First-principles data

PET-MAD-S 1.6 (machine-learned potential) predicts that a neutral missing N atom (next to 6 Sc) in YSc2In2N5 (R3m) (30 atoms per supercell, pure elements as reference) has an E_f of 4.14 eV.
Experimentally, NaCl (Fm-3m) has an ionisation energy of 9 eV. PBE+rVV10L gives the (110) surface of rock-salt NaCl (Fm-3m) (14.1 Å film) an IP of 6.26 eV.